Calculated properties

Task: estimate the RPBE result for Sb ad-cluster of 3 atoms on Rh(111) (best structure from the search, no reaction with the substrate) (remark: the same calculation in r2SCAN+rVV10 missed its lab check).
Answer: cluster binding energy per atom vs. separated adatoms on the surface (positive = bound) -0.03 eV, dissociation energy for loss of one atom as an isolated adatom -0.07 eV and average binding energy per atom of the supported cluster, free-atom reference (positive = bound) 3.95 eV

Task: estimate the r2SCAN+rVV10 result for a shorted capacitor of wurtzite Al0.67Sc0.33N (0001) on Al(111) and under Ru(0001) (8 cation planes thick, ordered alloy with zigzag chains of the rarer cation, fcc Al and hcp Ru strained to fit the film, abrupt single-domain model, polarized toward the top interface) (remark: the same calculation in HSE06 missed its lab check; an electrode reconstructed).
Answer: Φ<sub>n</sub> (P pointing away from the interface) 1.10 eV, electron barrier Φ<sub>e</sub> at the interface with positive bound polarization charge 1.84 eV, p-type SBH (polarization away from the interface) 2.34 eV and E<sub>F</sub> − E<sub>V</sub> at the interface that the polarisation points towards 1.60 eV

Q: What does LDA give for polar o-Hf<sub>0.5</sub>Zr<sub>0.5</sub>O<sub>2</sub> with 3.12% of the cations replaced by Ba and 1.56% of the O sites left vacant as compensation (coherent with the (111) plane of the polar phase at +1% biaxial strain, in its own most stable orientation, one SQS supercell (Zr<sub>16</sub>Hf<sub>15</sub>BaO<sub>63</sub>)) (remark: not checked against measurements)?
A: The smallest of the three pseudocubic lattice parameters is 5.022 Å, the middle pseudocubic lattice parameter is 5.053 Å and the longest pseudocubic lattice parameter is 5.238 Å.

Task: estimate the r2SCAN molecular dynamics result for a recoiling P atom in InP (F-43m) (individual trajectory, 144-atom cell, T = 0 K, struck atom bound to 4 In atoms and given 17.2 eV of kinetic energy, directed about 3° from [-1-1-1] and 3° from the direction of a bonding partner, In atom 2.5 Å forward along the recoil axis at a lateral offset of 0.1 Å) (remark: may be off, as a trajectory didn't conserve energy well).
Answer: potential energy increase ΔU with respect to the ideal lattice after 39.32 fs 2.90 eV, potential energy increase ΔU with respect to the ideal lattice after 57.67 fs 4.79 eV, potential energy increase ΔU with respect to the ideal lattice after 87.47 fs 11.58 eV, potential energy increase ΔU with respect to the ideal lattice after 132.72 fs 12.56 eV, potential energy increase ΔU with respect to the ideal lattice after 195.33 fs 13.61 eV and potential energy increase ΔU with respect to the ideal lattice after 289.25 fs 13.12 eV

Q: What does CCSD(T) with measured sublimation enthalpies give for the reaction Ir(C2H4)2(acac)(g) + 7/2 O2(g) → Ir(s) + 9 CO(g) + 15/2 H2(g) (acac: acetylacetonate)?
A: The ΔH<sub>rxn</sub>(298 K) is -7.85 eV.

Task: estimate the RPBE on r2SCAN+rVV10 geometries result for one Mn atom on a free-standing InSe monolayer missing one Se atom from its upper face (remark: the same calculation in r2SCAN+rVV10 missed its lab check).
Answer: saddle-point energy for passing through, measured from the free-atom limit -0.72 eV and saddle-point energy for permeation through the sheet, relative to an adatom on the pristine sheet -0.37 eV

Q: What does transition-state theory on r2SCAN+rVV10 give for the reaction Ge-Se + HF → Ge-F + H-Se of one molecule with one Ge-Se bond in glassy GeSe<sub>2</sub> (single site chosen for a low-energy product: bond length 2.4 Å, Ge under attack with 4 Se neighbors, departing Se with 2 Ge neighbors and a bond angle of 79°) (remark: not checked against measurements; a learned potential made the glass; the highest of 2 saddles; no tunnelling or back reaction)?
A: The log10 of the pre-exponential factor in s⁻¹ at 900 °C, including the zero-point contribution is 12.4.

Task: estimate the PBEsol ΔSCF on r2SCAN+rVV10 geometries result for a surface O atom (bonded to H and Hf, and to In of the adsorbate; 0.1 Å above the adsorbate-free surface's top heavy atom) beside the adsorbed product of the step O-H* + InMe3 → O-InMe2* + CH4 on HfO<sub>2</sub>(-111) (monoclinic, hydroxylated, 2.3 terminal OH nm⁻² + 2.3 bridging OH nm⁻²) (coverage = 0.76/nm2) (remark: its lab check passed, but had no case like this; the product may have lower forms).
Answer: O 1s BE (vs. E<sub>vac</sub> of the adsorbate-free surface, one-point calibration to experiment) 536.58 eV and ΔE<sub>B</sub>(O 1s) relative to the substrate line 1.24 eV

Task: estimate the harmonic transition-state theory on optB88-vdW//rev-vdW-DF2 result for the reaction Pt(CH3)2(cod)* → Pt(CH3)(cod)* + CH3* on Pt(111) (cod: 1,5-cyclooctadiene) (remark: the same calculation in rev-vdW-DF2 missed its lab check on barriers; it probably has a faster way to split).
Answer: log10 k<sub>fwd</sub> (s⁻¹) at 200 °C 7.1, log10 k<sub>fwd</sub> (s⁻¹) at 300 °C 8.2, log10 k<sub>fwd</sub> (s⁻¹) at 400 °C 9.0, common logarithm of the rate constant of the back reaction in s⁻¹ per site, at 300 °C and unit coverages 1.9 and reactive sticking coefficient at 300 °C (log10) 0.0

Q: What does r2SCAN give for the complex formed by interstitial oxygen and zirconium substituting for indium in cubic In<sub>2</sub>O<sub>3</sub> (charge -1, C1 symmetry, local vibrational mode: the 5th highest of 5, mostly of atoms other than the defect's O) (remark: may lie within the host's longitudinal optical band)?
A: The fraction of the mode's kinetic energy on one O atom 2.58 Å from the defect O atom is 0.18, the fraction of the mode's kinetic energy on one O atom 2.64 Å from the defect O atom is 0.13, the fraction of the mode's kinetic energy on one O atom 2.66 Å from the defect O atom is 0.06 and the fraction of the mode's kinetic energy localized on the defect's O atom is 0.03.

Q: What does harmonic transition-state theory on r2SCAN+rVV10//rev-vdW-DF2 give for the HCHO* → HCO* + H* step on ruthenium(0001) carrying 3.1 preadsorbed N,N'-dimethylacetamidinate (Me-amd) ligands per nm² (1.59 nm² cell, Me-amd: N,N'-dimethylacetamidinate) (remark: the same calculation in rev-vdW-DF2 missed its lab check on clean surfaces' barriers)?
A: The log10 k<sub>fwd</sub> (s⁻¹) at 200 °C is 12.6, the log10 k<sub>fwd</sub> (s⁻¹) at 300 °C is 12.7 and the log10 k<sub>fwd</sub> (s⁻¹) at 400 °C is 12.8.

Q: What does r2SCAN-D4/SMD//B3LYP-D4 give for the aqueous cleavage of the Si-O bond of SiF3-OSiH3 (a cluster model of SiO2) by OH⁻ (4 further explicit waters, etchant at 1 mol/L, associative path) (remark: this method missed its lab check)?
A: The Gibbs energy at 25 °C of the fifth transition state, in which the silicon–oxygen bond breaks, measured from the separate reactants is -26.1 kJ mol⁻¹ and the Gibbs energy ΔG of the post-reactive complex relative to the reactants at infinite separation (25 °C) is -67.0 kJ mol⁻¹.

Q: What does r2SCAN give for interstitial carbon diffusion in Nb<sub>2</sub>N (P-31m) (kick-out ground state (C substituting for N, the N ejected), highest-energy transition state for 2D diffusion within the (001) plane, 6 Nb neighbours of C) (remark: rough, from a coarse k-mesh)?
A: The trace of the relaxation volume tensor is 5.9 Å³.

Q: What does LAK on r2SCAN geometries give for a Zn atom (bonded to 4 O; to 5 O without the defect; 3.91 Å from the defect) at an O vacancy holding two H (charge 0; as two H on metals; the missing O was bonded to 1 Ga and 3 Zn; nearest metals Zn at 1.9 Å, Zn at 2.0 Å, Zn at 2.5 Å, Ga at 3.2 Å and Zn at 3.3 Å) in amorphous 2:1:3 indium-gallium-zinc oxide (remark: such values missed their lab check; a learned potential made the glass)?
A: The ⁶⁷Zn quadrupolar coupling constant C_Q is 24.5 MHz.

Task: estimate the r2SCAN on r2SCAN+rVV10 geometries result for the reaction Si-O + CH3OH → Si-OCH3 + H-O of one molecule with one Si-O bond in P-doped silica glass (PSG, atomic P/Si = 1/8, Si<sub>32</sub>P<sub>4</sub>O<sub>74</sub> supercell) (at the bond giving the lowest saddle point located) (remark: barely checked against measurements; the glass is a bond-switching model; probably about 0.2 eV too low, to judge by coupled cluster on molecules).
Answer: E<sub>a</sub> (from the molecule's lowest state next to the bond) 0.76 eV

Q: What does r2SCAN give for an Ni atom inserted into amorphous In<sub>2</sub>O<sub>3</sub> (charge state q = -1, electron chemical potential at midgap, average over the cells' most stable sites) (remark: not checked against measurements; a learned potential made the glass; charge or spin leaves the guest in some cells)?
A: The dissolution energy relative to bulk Ni is 0.94 eV and the dissolution energy with respect to a free Ni atom is -3.65 eV.